HSE06 gives a Rh atom occupying a Si lattice site in 4H-CSi (4H polytype, charge -2, spin 3/2, on the hexagonal site of Si, about C3v symmetry, nucleus: Rh with 4 C at 2.07 to 2.09 Å, part of the defect and with the most spin) a spin density integrated over the atom's Voronoi cell of 1.473 electrons, an atomic s spin population ρs (PAW sphere) of 0.004 electrons, a net p-electron spin within the atom's projector augmented-wave sphere of 0.116 electrons and a d contribution to the site's PAW-sphere spin magnetisation of 1.131 electrons.
r2SCAN predicts that an O atom (bonded to 2 In and 2 Zn; 3.53 Å from the defect) at an O vacancy with one H 3.6 Å away (charge -1; as H on metal; the missing O was bonded to 1 In and 3 Zn; the metals nearest to the vacant site are In at 2.0 Å, Zn at 2.1 Å, In at 2.4 Å, In at 2.6 Å and Zn at 3.1 Å) in amorphous ternary oxide containing indium and zinc in a mole ratio of 1 to 1 (remark: not checked against measurements; a learned potential made the glass; it may ionize in a larger cell; metals trap two of the electrons, and in HSE06 such forms are almost never as stable as charge +1; without the cell's charged background, about 0.2 eV higher per unit of positive charge; with the core hole its sign may differ) has a ΔEB(O 1s, initial state) with respect to the pristine-film O average of 0.29 eV and an O 1s BE shift (initial state only, same atom, defective minus pristine) of -0.03 eV.
RPBE//rev-vdW-DF2 predicts that the decomposition of CH₃CH(CH₃)OH* to CH₃CH(CH₂)OH* + H* over Rh(111) in the presence of coadsorbed cyclopentadienyl (Cp) at 1.9 nm⁻² (supercell area of 1.57 nm²) (remark: the clean surface's cell may differ in width) has a difference in gas-referenced transition-state energy between the covered and clean surfaces (covered − clean) of 0.51 eV.
HSE06 on r2SCAN geometries gives an O atom (bonded to 3 In and 1 Zn; 3.13 Å from the defect) at an O vacancy with one H 3.3 Å away (charge -1; as H on metal; the missing O was bonded to 2 Ga and 1 Zn; the metals nearest to the vacant site are In at 1.5 Å, Ga at 1.8 Å, Zn at 2.1 Å, In at 3.2 Å and Ga at 3.3 Å) in non-crystalline In–Ga–Zn oxide with [In]:[Ga]:[Zn] = 1:2:1 (remark: such values missed their lab check; a learned potential made the glass; metals trap two of the electrons, and in HSE06 such forms are almost never as stable as charge +1) a ¹⁷O NMR quadrupolar coupling parameter C_Q of 4.09 MHz.
r2SCAN gives Co at the coincidence interface of Mo(110) with Ru(0001) (one solute atom per 1.05 nm², matched at 15:16 surface cells, rotated by 24.7°, Ru strained by 3% and 0.9%) (remark: not checked against measurements; an idealized interface, with no sites tried inside the Ru) a surface segregation energy E_seg^surf relative to substitution in bulk Mo, solute on the Mo fracture surface (negative if bound) of -0.46 eV.
LAK on r2SCAN geometries gives an O atom (bonded to 3 Ga; 1.53 Å from the defect) at interstitial H (charge -1; as a hydroxyl; nearest metals Ga at 2.4 Å, Ga at 2.4 Å, Ga at 2.6 Å, Ga at 2.6 Å and Ga at 2.6 Å) in non-crystalline Ga₂O₃ (remark: such values missed their lab check; a learned potential made the glass; metals trap two of the electrons; includes a lasting rearrangement of the glass) a ¹⁷O NMR quadrupolar coupling parameter C_Q of 3.68 MHz.
r2SCAN on r2SCAN+rVV10 geometries gives a C atom (bonded to O and Ru, and to 3 W of the surface) of intact adsorbed RuCpEt(CO)2 on bare W(110) surface (coverage 0.88 × 10¹⁴ cm⁻²) an atoms-in-molecules (AIM) charge on C in the ground state of -0.20 e, a Q_Bader of C (final state, incl. core-hole charge) of -0.72 e and a Bader electrons gained by the adsorbate upon core-hole creation (overestimates the charge transfer) of 1.05.
HISS predicts that a single As vacancy near where HfO₂ meets the In-terminated (001) face of InAs (8.1 Å deep in InAs, measured from interface 1 (upper cation-terminated (001) face of InAs against HfO₂), 4 In neighbours) (remark: one site in one model; one charge is only metastable; the same calculation in HSE06 missed its lab check) has a defect transition level (+1/0) above EV of InAs of 0.99 eV, a defect transition level (+1/-1) above EV of InAs of 0.90 eV, a defect transition level (0/-1) above EV of InAs of 0.80 eV and a defect transition level (-1/-2) above EV of InAs of 1.42 eV.
RPBE predicts that the RuO₂(110)-supported Bi_3 cluster (bare support) (not reacted with the substrate) (remark: the same calculation in r2SCAN+rVV10 missed its lab check; the slab's magnetism may be an artefact) has a ΔE(upright or heaped − flat-lying) of 0.61 eV.
r2SCAN gives an In atom (bonded to 6 O; 3.55 Å from the defect) at an O vacancy (charge +2; the missing O was bonded to 1 Ga and 3 Zn; nearest metals Zn at 2.2 Å, Ga at 2.2 Å, Zn at 2.2 Å, Zn at 2.6 Å and Ga at 3.2 Å) in non-crystalline In–Ga–Zn oxide with [In]:[Ga]:[Zn] = 2:1:3 (remark: not checked against measurements; a learned potential made the glass; includes a lasting rearrangement of the glass; without the cell's charged background, about 0.2 eV higher per unit of positive charge; with the core hole its sign may differ) a ΔEB(In 1s, initial state) with respect to the pristine-film In average of -0.01 eV and an In 1s BE shift (initial state only, same atom, defective minus pristine) of 0.27 eV.
optB88-vdW on rev-vdW-DF2 geometries predicts that an ordered monolayer of the alkyne C20H38 (R-C≡CH → RCC* + ½ H2, R = octadecyl) on clean silver (111) surface (5.56 molecules/nm², 2 per cell) (remark: this kind of calculation missed its lab check; such changes were mostly too negative; noisy by about 0.05 eV) has a ΔWF upon coating of -1.58 eV.
r2SCAN ΔSCF on r2SCAN+rVV10 geometries gives a C atom (in a molecule with no bond to the surface; bonded to 3 H and C) of intact adsorbed acetic acid on α-quartz SiO2(0001) with 9.7 geminal silanols per nm² (coverage 0.70 per nm²) (remark: not checked against measurements) a C 1s BE shift (reference: C attached to C and 3 H in AcOH vapor) of 0.11 eV, an initial-state C 1s binding energy shift with respect to C bound to 3 H and another C in gaseous AcOH of 0.84 eV and a relaxation contribution to the C 1s chemical shift, referenced to carbon bonded to 3 H and one C in the free AcOH molecule of -0.73 eV.
LAK on r2SCAN geometries gives an O atom (bonded to 4 In at 2.11 to 2.29 Å) in amorphous In-Zn oxide (In:Zn = 5:1) (defect-free, quenched sample 3) (remark: such values missed their lab check; a learned potential made the glass; the sign means little, as η is near 1) a ¹⁷O NMR quadrupolar coupling parameter C_Q of -1.44 MHz.
r2SCAN predicts that cleavage on the (001) plane of TiGe2 (space group Fddd) (C54 structure, axes b < a < c, cut between atomic planes 2.19 Å apart, with Ti and Ge outermost on both sides) has a traction at a rigid opening displacement of 0.15 Å of 15.7 GPa, a traction at a rigid opening displacement of 0.3 Å of 24.4 GPa, a traction at a rigid opening displacement of 0.45 Å of 27.9 GPa, a traction at a rigid opening displacement of 0.6 Å of 29.2 GPa, a traction at a rigid opening displacement of 0.8 Å of 24.3 GPa and a traction at a rigid opening displacement of 1.05 Å of 16.6 GPa.
optB88-vdW//rev-vdW-DF2 gives the reaction Al(N(CH3)2)3* → Al(N(CH3)2)2* + N(CH3)2* on Al/Sc-terminated Al3Sc(111) precovered with 5.4 I per nm² (2.03 nm² cell) (remark: the same calculation in rev-vdW-DF2 missed its lab check on clean surfaces' barriers; it binds differently on the clean surface) a difference in gas-referenced transition-state energy between the covered and clean surfaces (covered − clean) of 1.55 eV.
r2SCAN predicts that an unsupported 1.14-nm-thick nanosheet with (001) faces, made of tetragonal TaP (tantalum phosphide) (space group I4₁md) (8 atomic planes, asymmetric termination (top: Ta), plus 9 ordered N adatoms per nm² on top, 300 K, I ∥ in-plane <100> axis of higher conductance, from atomic-sphere weights) has a fraction of the ballistic conductance carried by the adsorbed N atoms of 9.7 %, a layer-resolved ballistic conductance fraction (layer 1 from the top, Ta plane) of 12.8 %, a layer-resolved ballistic conductance fraction (layer 2 from the top, P plane) of 5.5 %, a layer-resolved ballistic conductance fraction (layer 3 from the top, Ta plane) of 22.6 %, a layer-resolved ballistic conductance fraction (layer 4 from the top, P plane) of 3.2 % and a layer-resolved ballistic conductance fraction (layer 5 from the top, Ta plane) of 17.4 %.
DD-RSH-CAM gives a Cr atom occupying an In lattice site in cubic InAl₃P₄ (indium aluminum phosphide) (space group P4̄3m) (ordered alloy) (remark: this method missed its lab check) a highest stable defect charge state of 1 e and a q_min (lowest stable charge state) of -1 e.
ωB97M-V/SMD//B3LYP-D4 gives the first transition state in the aqueous cleavage of the Si-H bond of SiH(SiH3)2-H (a cluster model of silicon) by HF (6 further explicit waters, etchant at 1 mol/L, associative path; at this point: Si-F forms and 2 H transfers) a Si-H WBO (bond to leaving group) of 0.81, an IAO charge on the central Si atom of 0.31 e, an IAO atomic charge on the departing H atom of -0.24 e and a Wiberg index of the developing Si···F bond of 0.15.
rev-vdW-DF2 predicts that Cl elimination from adsorbed CoCl₂ to adsorbed CoCl on Si-terminated CoSi₂(111) already carrying 9.0 Cl/nm² (supercell area of 1.12 nm²) (remark: this method missed its lab check on clean surfaces' barriers; the surface itself rearranges; the layer rearranges into a higher form than its reference, and a lower one may exist; an adsorbed state may be short-lived; the saddle has no imaginary mode on a rigid slab; may include a further rebuilding of the surface; the saddle is mainly another motion than the bond's breaking) has an intrinsic activation energy of the surface step, from the adsorbed reactant of 0.60 eV.
PBEsol on r2SCAN geometries gives Be on Ru's site in RuTi (space group Pm-3m) (remark: not checked against measurements) a dissolution energy of Be with elemental bulk Be and Ru as reference states of 1.44 eV.
r2SCAN+rVV10 predicts that Tb-substituted polar orthorhombic HfO₂ with Tb on 18.8% of cation sites and 4.69% of the O sites vacant to compensate it (cell and ions relaxed to zero stress, single Hf₂₆Tb₆O₆₁ SQS cell, single-domain state, 1 along the long axis, 3 along P measured from the fluorite phase) (remark: not checked against measurements; the polar phase is strongly distorted) has a piezoelectric tensor component d33 of -2.1 pm/V, a piezoelectric tensor component d31 of 1.6 pm/V, a piezoelectric tensor component d32 of -1.7 pm/V, a piezoelectric tensor component d15 of 4.1 pm/V, a piezoelectric tensor component d24 of 6.2 pm/V and a d33,f with in-plane substrate clamping, along c of -2.26 pm/V.
PBEsol on HSE06 geometries predicts that La on Zr's site next to Ti on Zr's site in monoclinic ZrO2 (space group P21/c) (charge -2, spin 1/2, about C1 symmetry, nucleus: La with 7 O at 2.27 to 2.48 Å, part of the defect, 3.8 Å from the atom with the most spin) (remark: hardly checked against measurements for such a metal; the isotropic part lacks core polarization) has an A_iso(¹³⁹La) of 4.81 MHz and an anisotropic ¹³⁹La hyperfine coupling constant b (A∥ = a + 2b) of 0.58 MHz.
PBEsol gives Zr substituting for Rh at the Σ3 (112)[1-10] symmetric tilt grain boundary in CsCl-type RhAl (one solute atom per 0.87 nm²) (remark: not checked against measurements) an E_seg at the most stable segregation site, relative to a substitutional site in bulk RhAl (negative if bound) of -1.29 eV.
ωB97X-D3(BJ) predicts that the product complex of the gas-phase ligand exchange Nb(N(CH3)2)5 + Si2H6 → NbH(N(CH3)2)4 + CH3N(CH3)SiH2SiH3 (singlet state) has a r(Si–N) for the bond made in the reaction of 1.79 Å and a MBO of the Si–N bond that forms in the reaction of 0.91.